Calculated properties

BaRh₂Zn₂(100) in I4/mmm, 6.7 Å film
functional: HISS
density of electronic states g(E) within roughly 0.2 eV on either side of the Fermi level: 0.323 states/eV per atom

Co₂Ni₂IrAl₅ in C2/m
functional: MS2
remark: doubtful: it includes the strain energy of another functional's geometry
E_f: -0.7 eV atom⁻¹

Sr₂Cu₄AsSb₃ in P4̄m2, neutral missing Cu atom (site 2 of 3), 30-atom cell
functional: HISS
density of electronic states g(E) within roughly 0.4 eV on either side of the Fermi level: 0.273 states/eV per atom

Ti2ZnN in P63/mmc, Si substituting for Zn, 12.5% Si
functional: DFT-PBEsol
density of electronic states g(E) within roughly 0.4 eV on either side of the Fermi level: 0.492 states/eV per atom

Y₄GeBiTe₂ in P2/m
functional: DFT (LDA)
density of electronic states g(E) within roughly 0.4 eV on either side of the Fermi level: 0.311 states/eV per atom

PbClI in P3m1, 2D form, 4 layers
functional: r2SCAN+rVV10
remark: doubtful
CBM depth below vacuum: 3.7 eV

SnPbSi₆C₄Ge₄ in Amm2
functional: MACE-MPA-0 (machine-learned potential)
remark: doubtful: it relaxed to a cell whose proportions differ from the given one's by over 8%
K0: 79 GPa

La₄Pt₃Ag in Pmm2, substitutional Zn impurity at the Ag site, 1 in 4
functional: DFT-PBEsol
substitutional energy: -0.1 eV

Ga4AlAsSb4 in Imm2, neutral Ga vacancy (site 1 of 4), 30-atom cell, from the pure elements
functional: DFT-r2SCAN
E_form: 2.9 eV

Sr3SSe2 in Immm, (010) surface, 6.1 Å film
functional: DFT-HSE06
theoretical electronic band gap: 3.5 eV

BeCdO₂(110) in I4̄2d, 6.5 Å film
functional: DFT-r2SCAN
CBM depth below vacuum: 3.8 eV

Ta₄ZnGaC₂ in P6̄m2
functional: SevenNet-l3i5 (machine-learned potential)
GH: 80.79 GPa
Hill-averaged Young's modulus: 212.7 GPa
C11: 265.0 GPa
C12: 129.2 GPa
C13: 156.8 GPa
C33: 342.9 GPa

NbMoAs4 in P2/m
functional: DFT-HSE06
density of electronic states g(E) within roughly 0.4 eV on either side of the Fermi level: 0.240 states/eV per atom

Zr₂Ni₂Ag in P4/mbm
functional: EAM (force field)
GH: 35.17 GPa
Hill-averaged Young's modulus: 97.03 GPa
C11: 167.0 GPa
C12: 98.74 GPa
C13: 133.3 GPa
C33: 151.5 GPa

moissanite-6H (SiC), substitutional Cu impurity at the Si site (site 1 of 3), 1 in 24
functional: GAM
theoretical gap between the highest occupied and lowest unoccupied levels: 0.000 eV

Sr₂MnS₂F₂ in P4̄m2, substitutional Cr impurity at the Mn site, 1 in 4
functional: DFT-r2SCAN
substitutional energy: 1.2 eV